Computed values

BaPt6Al12 [R-3m]
functional: r2SCAN meta-GGA
L*: 78
CIELAB a*: 2
CIELAB yellow-blue coordinate b*: 0.00
chroma C*: 2

Au1 Pd2 Sc1 [No. 59]
functional: r2SCAN meta-GGA
bare intraband plasma frequency ħω_p: 4.64 eV
minimum unscreened plasma energy over polarizations: 4.11 eV
position of the lowest plasmon resonance: 9.73 eV
solar-weighted absorptance of an optically thick sample: 44 %
T_vis of a 10 nm film: 27 %
spectral width of the indefinite-permittivity range: 0.00 eV

TaSe2 (tantalum diselenide) [No. 166]
functional: r2SCAN+rVV10
imaginary part of the interband dielectric function at 0.5 eV: 11
imaginary part of the interband dielectric function at 0.75 eV: 13
imaginary part of the interband dielectric function at 1 eV: 14
imaginary part of the interband dielectric function at 1.25 eV: 14
imaginary part of the interband dielectric function at 1.5 eV: 9.2
imaginary part of the interband dielectric function at 2 eV: 3.7

C10H19Br2N3 [P21]
functional: r2SCAN+rVV10
bulk modulus B: 12 GPa

Ni4 Sn1 Y1 [No. 65]
functional: r2SCAN meta-GGA
reflectivity at 450 nm: 51 %
reflectivity at 550 nm: 59 %
reflectivity at 633 nm: 63 %
reflectivity at 650 nm: 64 %

As1 Cr1 Te1 [No. 29]
functional: r2SCAN meta-GGA
net magnetization: 0.53 T

Ag4 Lu1 [No. 87]
functional: r2SCAN meta-GGA
worst-axis resistivity scaling figure of merit ρ0 × λ: 16.7 ×10⁻¹⁶ Ω m²

YRh2In [P4/mmm]
functional: r2SCAN meta-GGA
average Bader volume of Y: 13.3 Å^3
average Bader volume of Rh: 20.4 Å^3
average Bader volume of In: 17.4 Å^3

C5H4N2O5Pb [No. 14]
functional: r2SCAN+rVV10 shifted to the HSE06 gap
refractive index n (λ → ∞): 1.91
electronic dielectric constant: 3.66
refractive index at a wavelength of 589 nm: 1.97
zero-frequency electronic birefringence Δn(0): 0.452
birefringence Δn at 589 nm: 0.523
V-number: 20

Ba1 Sn2 Te3 [No. 164]
functional: r2SCAN+rVV10
electron eff. mass (ab plane): 0.20 m0
effective mass of electrons along the crystallographic c axis: 1.1 m0

Pr2CuO4 [Cmce]
functional: r2SCAN+U
remark: 4f levels left out
calculated direct band gap: 1.86 eV

Ga1 Mg2 Pd2 [No. 15]
functional: r2SCAN meta-GGA
imaginary part of the interband dielectric function at 0.5 eV: 80
imaginary part of the interband dielectric function at 0.75 eV: 61
imaginary part of the interband dielectric function at 1 eV: 47
imaginary part of the interband dielectric function at 1.25 eV: 29
imaginary part of the interband dielectric function at 1.5 eV: 20
imaginary part of the interband dielectric function at 2 eV: 16

InAl4S7 [Pmn21]
functional: r2SCAN shifted to the HSE06 gap
refractive index n (λ → ∞): 2.22
electronic dielectric constant: 4.94
refractive index at a wavelength of 589 nm: 2.38
zero-frequency electronic birefringence Δn(0): 0.070
birefringence Δn at 589 nm: 0.224
threshold energy for direct absorption of 1 per micrometer: 1.44 eV

NaAlMo2O8 (sodium aluminum molybdate) [No. 15]
functional: r2SCAN meta-GGA
elastic modulus c44: 29.4 GPa
elastic modulus c55: 22.8 GPa
elastic modulus c66: 31.9 GPa
elastic modulus c15: -1.7 GPa
elastic modulus c25: -9.9 GPa
elastic modulus c35: -6.9 GPa

GdCoC2 [Amm2]
functional: r2SCAN meta-GGA
mean Bader effective charge QB of Gd: 1.75 e
mean Bader effective charge QB of Co: 0.14 e
mean Bader effective charge QB of C: -0.95 e

Mg1 Ni6 Sn1 [No. 187]
functional: r2SCAN meta-GGA
fractional change in magnetic moment per fractional change in volume: 1.97
bulk modulus −V(∂P/∂V): 160 GPa